Relaxed structures from a DFT study of an ordered monolayer of the alcohol C8H18O (R-OH → RO* + ½ H2, R = octyl) on bare Pt(111)

They can include metastable forms, forms that only their symmetry keeps from distorting, and reference structures, such as a clean host or a free molecule. Many lattices were held, and may come from another functional. Learned potentials proposed many of the starting structures, and made any amorphous part.

A slab (8 C, 17 H, 1 O and 12 Pt atoms), relaxed in rev-vdW-DF2 with the first 6 atoms held:
38
Lattice="-4.1634 2.4037 0 0 -4.8075 0 0 0 36" pbc="T T F"
Pt 0 -3.205 1
Pt -1.388 -0.801 1
Pt -2.776 1.603 1
Pt -2.776 -1.603 3.266
Pt 0 -1.603 3.266
Pt -1.388 0.801 3.266
Pt -0.024 0.01 5.533
Pt -1.398 -2.379 5.56
Pt -2.785 -0.002 5.555
Pt -0.031 -3.194 7.846
Pt -2.807 1.613 7.799
Pt -1.418 -0.795 7.913
H -0.315 -3.63 9.839
O -1.45 -0.595 9.926
H -3.62 -2.671 10.473
C -0.463 0.216 10.48
H -1.859 -3.627 11.789
C -0.883 -4.137 11.872
H -3.883 0.084 11.891
C -4.026 -0.808 12.529
H -1.042 -0.229 12.496
H -3.042 -1.313 12.569
C -0.291 -2.793 13.936
H -1.275 -2.288 13.883
H -3.301 1.438 14.035
H -0.452 -3.698 14.552
C -3.459 0.525 14.642
H -2.474 0.022 14.69
H -0.71 -0.972 16.011
C -3.892 0.921 16.054
H -2.733 -2.069 16.173
H -4.055 0.008 16.658
H -1.907 -3.497 16.796
C -2.887 -2.988 16.769
H -0.111 -4.488 18.194
C -3.309 -2.618 18.19
H -2.565 -1.967 18.677
H -3.428 1.289 18.814

A slab (8 C, 17 H, 1 O and 12 Pt atoms), relaxed in rev-vdW-DF2 with the first 6 atoms held:
38
Lattice="-4.1634 2.4037 0 0 -4.8075 0 0 0 36" pbc="T T F"
Pt 0 -3.205 1
Pt -1.388 -0.801 1
Pt -2.776 1.603 1
Pt -2.776 -1.603 3.266
Pt 0 -1.603 3.266
Pt -1.388 0.801 3.266
Pt -4.072 2.351 5.524
Pt -1.264 -2.42 5.576
Pt -2.698 -0.098 5.579
Pt -2.398 -3.421 7.76
Pt -3.735 -1.017 7.943
Pt -0.983 -1.068 7.95
O -0.437 0.249 9.586
H -2.849 1.645 10.203
C -3.72 -2.613 10.627
H -2.586 -0.798 10.841
H -0.141 -0.923 11.241
C -3.267 -1.421 11.454
H -4.158 -0.801 11.665
H -1.704 -2.433 12.574
C -2.605 -1.823 12.772
H -1.515 0.024 13.077
H -3.291 -2.474 13.346
C -2.228 -0.616 13.631
H -3.13 0.007 13.786
H -0.722 -1.596 14.841
C -1.638 -0.991 14.989
H -0.599 -3.93 15.333
H -2.347 -1.65 15.527
C -1.311 0.216 15.865
H -2.228 0.819 16.01
H -3.967 1.662 17.078
C -0.732 -0.16 17.228
H -3.907 -0.661 17.617
H -1.433 -0.84 17.745
C -0.443 -3.758 18.112
H -1.366 -3.195 18.327
H -4.162 -1.65 19.076

A slab (8 C, 17 H, 1 O and 12 Pt atoms), relaxed in rev-vdW-DF2 with the first 6 atoms held:
38
Lattice="-4.1634 2.4037 0 0 -4.8075 0 0 0 36" pbc="T T F"
Pt 0 -3.205 1
Pt -1.388 -0.801 1
Pt -2.776 1.603 1
Pt -2.776 -1.603 3.266
Pt 0 -1.603 3.266
Pt -1.388 0.801 3.266
Pt -2.795 -0.019 5.537
Pt -0.016 -0.002 5.549
Pt -1.387 -2.423 5.56
Pt -1.43 -0.824 7.83
Pt -2.817 1.579 7.809
Pt -0.046 -3.227 7.922
O -4.15 -0.948 9.921
H -2.076 -0.702 10.098
H -3.062 0.759 10.443
C -3.047 -0.353 10.563
C -3.075 -0.757 12.035
H -3.013 -1.86 12.087
H -1.051 -3.002 12.204
H -2.162 -0.36 12.516
C -0.159 -2.678 12.77
H -0.179 -1.57 12.77
H -0.18 -4.307 14.188
C -0.24 -3.201 14.203
H -2.392 -3.11 14.352
H -3.519 -0.457 14.775
C -1.51 -2.78 14.935
H -1.566 -1.674 14.964
H -1.556 0.373 16.331
C -1.612 -3.329 16.358
H -3.763 1.563 16.483
H -0.737 -2.995 16.947
C -2.892 -2.909 17.075
H -2.948 -1.805 17.095
H -2.972 0.252 18.507
C -2.996 1.355 18.499
H -3.932 1.673 18.987
H -2.157 -3.099 19.121

A slab (16 C, 34 H, 2 O and 28 Pt atoms), relaxed in rev-vdW-DF2 with the first 14 atoms held:
80
Lattice="-9.7146 -2.4037 0 0 -4.8075 0 0 0 36" pbc="T T F"
Pt -6.939 -5.609 1
Pt -4.163 -5.609 1
Pt -8.327 -3.205 1
Pt -5.551 -3.205 1
Pt -2.776 -3.205 1
Pt 0 -3.205 1
Pt -1.388 -0.801 1
Pt -8.327 -6.41 3.266
Pt -6.939 -4.006 3.266
Pt -4.163 -4.006 3.266
Pt -1.388 -4.006 3.266
Pt -5.551 -1.603 3.266
Pt -2.776 -1.603 3.266
Pt 0 -1.603 3.266
Pt -8.316 -4.828 5.518
Pt -6.921 -2.42 5.533
Pt -0.005 -0.02 5.538
Pt -5.535 -4.807 5.567
Pt -2.757 -4.832 5.554
Pt -4.167 -2.428 5.559
Pt -1.384 -2.406 5.564
Pt -9.672 -5.659 7.814
Pt -6.927 -5.657 7.819
Pt -4.135 -5.659 7.83
Pt -2.753 -3.256 7.83
Pt -8.301 -3.242 7.805
Pt -5.528 -3.27 7.937
Pt -1.352 -0.869 7.937
O -5.825 -3.135 9.911
O -1.4 -0.827 9.941
H -9.066 -2.803 10.117
H -9.17 -5.263 10.254
H -3.878 -5.146 10.383
H -3.833 -2.673 10.372
C -0.196 -0.874 10.68
C -4.721 -3.197 10.794
C -9.477 -4.662 11.142
C -4.335 -4.601 11.237
H -5.249 -5.15 11.526
H -0.626 -2.778 11.596
H -0.374 -0.23 11.566
H -7.481 -4.017 11.651
H -5.042 -2.611 11.682
H -7.355 -6.47 11.969
C -8.325 -4.536 12.142
H -2.45 -3.961 12.053
H -2.444 -1.658 12.212
C -3.344 -4.513 12.399
C -7.836 -5.849 12.749
H -8.658 -3.877 12.967
C -2.898 -1.034 13.001
H -8.705 -6.431 13.115
H -3.789 -3.893 13.202
H -3.779 -1.591 13.37
H -6.005 -5.031 13.579
H -1.044 -5.051 13.783
C -6.878 -5.617 13.92
H -5.851 -2.718 13.874
H -0.908 -2.744 14.05
C -1.911 -0.827 14.15
C -6.393 -2.084 14.604
H -7.385 -4.983 14.67
C -1.403 -2.107 14.807
H -2.384 -4.998 14.923
H -7.265 -2.685 14.928
H -2.26 -2.693 15.188
H -4.64 -1.184 15.491
H -9.297 -3.633 15.563
H -4.408 -3.695 15.784
C -5.496 -1.807 15.81
H -9.098 -6.142 15.903
C -0.428 -1.826 15.952
H -6.058 -6.004 16.541
C -4.981 -3.071 16.49
C -9.61 -5.489 16.628
H -0.928 -1.187 16.702
H -5.813 -3.687 16.868
H -0.713 -3.671 17.077
H -4.323 -2.835 17.342
H -8.892 -5.246 17.428

A slab (16 C, 34 H, 2 O and 28 Pt atoms), relaxed in rev-vdW-DF2 with the first 14 atoms held:
80
Lattice="-9.7146 -2.4037 0 0 -4.8075 0 0 0 36" pbc="T T F"
Pt -6.939 -5.609 1
Pt -4.163 -5.609 1
Pt -8.327 -3.205 1
Pt -5.551 -3.205 1
Pt -2.776 -3.205 1
Pt 0 -3.205 1
Pt -1.388 -0.801 1
Pt -8.327 -6.41 3.266
Pt -6.939 -4.006 3.266
Pt -4.163 -4.006 3.266
Pt -1.388 -4.006 3.266
Pt -5.551 -1.603 3.266
Pt -2.776 -1.603 3.266
Pt 0 -1.603 3.266
Pt -9.703 -7.172 5.51
Pt -5.584 -4.769 5.549
Pt -2.805 -4.759 5.512
Pt -1.386 -2.374 5.505
Pt -6.936 -2.354 5.551
Pt -4.139 -2.373 5.592
Pt -8.345 -4.796 5.657
Pt -1.407 -0.66 7.71
Pt -5.576 -3.055 7.835
Pt -8.339 -3.036 7.845
Pt -4.19 -5.441 7.853
Pt -2.819 -3.016 7.905
Pt -0.012 -3.034 7.909
Pt -6.952 -5.439 7.986
O -1.375 -3.045 9.577
H -4.708 -5.665 9.93
O -6.806 -5.583 9.985
H -1.717 -5.085 10.005
H -9.05 -2.355 10.439
C -1.397 -4.139 10.51
C -5.576 -5.316 10.594
H -5.406 -4.224 10.734
C -0.051 -4.351 11.183
H -2.184 -3.882 11.249
H -9.351 -5.783 11.508
H -5.888 -2.309 11.687
H -3.425 -1.836 11.807
C -5.517 -6.098 11.9
H -0.652 -1.442 12.034
H -7.89 -3.708 12.338
C -0.184 -0.498 12.372
C -4.129 -1.38 12.532
H -6.234 -5.649 12.612
H -3.735 -5.177 12.755
H -0.881 -4.868 13.115
C -8.564 -3.201 13.057
H -8.07 -2.245 13.317
H -4.662 -3.187 13.582
H -2.153 -2.978 13.725
C -4.177 -2.217 13.811
H -9.137 -5.037 14.062
C -8.717 -4.046 14.323
H -6.665 -4.739 14.473
C -2.821 -2.484 14.459
H -4.842 -1.721 14.544
H -2.329 -1.526 14.715
H -9.466 -3.57 14.985
C -7.417 -4.23 15.107
H -6.987 -3.236 15.342
H -3.479 -4.289 15.451
H -0.962 -4.216 15.578
C -2.937 -3.357 15.709
H -8.036 -6.009 16.173
C -1.591 -3.715 16.337
C -7.598 -5.019 16.406
H -3.569 -2.843 16.46
H -5.547 -5.748 16.59
H -1.054 -2.789 16.607
H -8.342 -4.502 17.04
C -6.296 -5.198 17.186
H -2.267 -0.733 17.325
H -5.854 -4.223 17.449
C -1.728 -4.609 17.569
H -0.746 -4.888 17.982
H -6.456 -5.759 18.12
H -2.295 -4.099 18.365

A slab (16 C, 34 H, 2 O and 28 Pt atoms), relaxed in rev-vdW-DF2 with the first 14 atoms held:
80
Lattice="-5.5512 -4.8075 0 1.3878 -7.2112 0 0 0 36" pbc="T T F"
Pt -4.163 -10.416 1
Pt -2.776 -8.012 1
Pt 0 -8.012 1
Pt -4.163 -5.609 1
Pt -1.388 -5.609 1
Pt -2.776 -3.205 1
Pt 0 -3.205 1
Pt -4.163 -8.814 3.266
Pt -1.388 -8.814 3.266
Pt -2.776 -6.41 3.266
Pt 0 -6.41 3.266
Pt -4.163 -4.006 3.266
Pt -1.388 -4.006 3.266
Pt 0 -1.603 3.266
Pt -5.542 -4.799 5.535
Pt -0.002 -4.8 5.53
Pt -1.381 -2.397 5.506
Pt -2.79 -9.579 5.565
Pt -4.154 -7.186 5.634
Pt -1.402 -7.202 5.552
Pt -2.796 -4.8 5.554
Pt -4.226 -10.389 7.845
Pt -0.027 -8.005 7.797
Pt -1.41 -5.566 7.84
Pt -2.769 -3.17 7.799
Pt -0.052 -3.189 7.858
Pt -2.807 -7.99 7.953
Pt -4.187 -5.572 7.952
H -4.043 -10.712 9.649
O -2.762 -8.088 9.953
O -4.415 -5.333 9.965
H -3.713 -3.382 10.199
H -0.699 -8.07 10.253
H -1.508 -6.468 10.306
C -4.596 -4.044 10.365
C -1.634 -7.543 10.592
H -0.095 -5.281 11.32
H -4.254 -9.025 11.486
C -3.799 -11.125 11.767
C 0.818 -5.112 11.921
H 1.23 -7.261 12.005
C -1.799 -7.663 12.11
H -3.794 -6.838 12.228
H -2.506 -5.649 12.339
H -2.085 -8.702 12.358
H -4.344 -3.827 12.477
H -0.808 -7.499 12.57
C -2.802 -6.661 12.679
H -1.465 -3.894 13
H -0.105 -2.776 13.099
C 0.441 -4.854 13.378
C -0.532 -3.687 13.56
H 0.002 -5.768 13.821
H -4.191 -9.465 13.963
C -2.903 -6.663 14.208
H -4.842 -5.713 14.281
H -3.484 -4.593 14.343
H -3.252 -7.651 14.564
H -1.897 -6.524 14.649
C -3.839 -5.569 14.723
H -2.793 -2.486 14.702
H -1.45 -1.348 14.751
C -0.865 -3.412 15.027
C -1.849 -2.26 15.233
H -1.274 -4.331 15.488
H 0.071 -3.195 15.576
H -3.205 -10.614 16.236
H 1.011 -6.953 16.229
C -3.973 -5.474 16.243
H -4.322 -6.441 16.654
H -2.978 -5.297 16.696
C -4.933 -4.36 16.672
C -2.138 -1.979 16.707
H -1.47 -8.365 16.832
H -2.556 -2.867 17.205
H -1.217 -1.706 17.245
C -3.675 -11.429 18.187
H -4.373 -10.623 18.459
H -5.432 -5.15 18.645
H -4.089 -3.989 18.651

A slab (8 C, 17 H, 1 O and 16 Pt atoms), relaxed in rev-vdW-DF2 with the first 8 atoms held:
42
Lattice="-5.5512 0 0 0 -4.8075 0 0 0 36" pbc="T T F"
Pt -2.776 -3.205 1
Pt 0 -3.205 1
Pt -4.163 -0.801 1
Pt -1.388 -0.801 1
Pt -4.163 -4.006 3.266
Pt -1.388 -4.006 3.266
Pt -2.776 -1.603 3.266
Pt 0 -1.603 3.266
Pt -5.547 -4.708 5.528
Pt -4.146 -2.296 5.51
Pt -1.396 -2.296 5.514
Pt -2.774 -4.724 5.731
Pt -5.535 -2.818 7.749
Pt -2.765 -2.768 7.895
Pt -4.147 -0.384 7.982
Pt -1.385 -0.372 7.97
O -0.025 -0.536 9.634
H -5.144 -3.352 10.175
H -2.024 -3.57 10.336
C -0.02 -4.284 10.612
C -1.409 -3.997 11.158
H -4.886 -4.624 11.415
H -1.896 -0.135 11.46
H -3.26 -2.049 11.944
H -0.765 -2.128 12.031
C -1.361 -3.013 12.327
C -2.75 -2.565 12.783
H -3.367 -3.456 13.011
H -0.824 -3.473 13.179
H -4.603 -0.656 13.661
H -2.085 -0.767 13.793
C -2.712 -1.654 14.01
C -4.093 -1.2 14.482
H -4.721 -2.087 14.688
H -2.202 -2.182 14.839
H -0.416 -4.125 15.416
H -3.427 -4.23 15.52
C -4.049 -0.314 15.728
C -5.435 -4.687 16.203
H -3.533 -0.86 16.54
H -0.507 -0.752 16.459
H -5.377 -4.041 17.093

A slab (8 C, 17 H, 1 O and 16 Pt atoms), relaxed in rev-vdW-DF2 with the first 8 atoms held:
42
Lattice="2.7756 4.8075 0 -2.7756 4.8075 0 0 0 36" pbc="T T F"
Pt 0 1.603 1
Pt -1.388 4.006 1
Pt 1.388 4.006 1
Pt 0 6.41 1
Pt 0 3.205 3.266
Pt -1.388 5.609 3.266
Pt 1.388 5.609 3.266
Pt 0 8.012 3.266
Pt -0.001 0.192 5.517
Pt 0.01 4.998 5.52
Pt -1.384 2.598 5.553
Pt 1.392 2.568 5.692
Pt -1.383 4.634 7.827
Pt 1.399 4.602 7.841
Pt 0.011 2.234 7.979
Pt -0.008 7.032 7.973
O 1.339 7.074 9.668
H 1.655 5.031 10.072
H -0.762 5.517 10.37
C 1.322 5.974 10.586
C -0.053 5.749 11.193
H -0.695 1.396 11.361
H 0.337 3.685 11.703
H -0.405 6.684 11.668
H -2.104 3.998 11.993
C -0.04 4.6 12.203
C -1.419 4.317 12.802
H 0.675 4.829 13.017
H -1.839 5.256 13.214
H -0.967 2.316 13.497
H -0.684 7.461 13.758
C -1.383 3.258 13.906
C 0.031 7.782 14.54
H -0.676 3.58 14.694
H -0.382 8.721 14.959
H 0.52 5.792 15.227
H -1.991 6.067 15.474
C 0.084 6.721 15.641
C -1.287 6.42 16.246
H 0.779 7.055 16.434
H 1.05 2.516 16.702
H -1.228 5.645 17.026

A slab (8 C, 17 H, 1 O and 16 Pt atoms), relaxed in rev-vdW-DF2 with the first 8 atoms held:
42
Lattice="-5.5512 0 0 0 -4.8075 0 0 0 36" pbc="T T F"
Pt -2.776 -3.205 1
Pt 0 -3.205 1
Pt -4.163 -0.801 1
Pt -1.388 -0.801 1
Pt -4.163 -4.006 3.266
Pt -1.388 -4.006 3.266
Pt -2.776 -1.603 3.266
Pt 0 -1.603 3.266
Pt -1.386 -2.428 5.52
Pt -4.165 -2.41 5.564
Pt -5.535 -0.025 5.569
Pt -2.785 -0.024 5.553
Pt -2.764 -3.222 7.826
Pt -0.024 -3.214 7.837
Pt -1.388 -0.825 7.829
Pt -4.163 -0.797 7.959
O -3.95 -0.94 9.946
H -0.149 -3.47 10.148
H -3.277 -3.78 10.26
C -3.921 -4.568 10.727
C -5.302 -4.004 11.05
H -0.44 -0.042 11.235
H -3.416 -0.062 11.671
H -1.594 -2.017 11.822
H -4.633 -2.187 12.002
C -5.281 -3.049 12.24
C -1.117 -2.561 12.662
H -1.765 -3.437 12.862
H -4.809 -3.564 13.102
H -2.973 -0.679 13.626
H -0.451 -0.781 13.702
C -1.069 -1.677 13.909
C -2.443 -1.243 14.419
H -3.063 -2.139 14.615
H -0.543 -2.223 14.717
H -4.283 -4.162 15.411
H -1.749 -4.303 15.488
C -2.377 -0.385 15.684
C -3.756 -4.754 16.178
H -4.39 -0.818 16.411
H -1.86 -0.953 16.479
H -3.685 -4.136 17.087
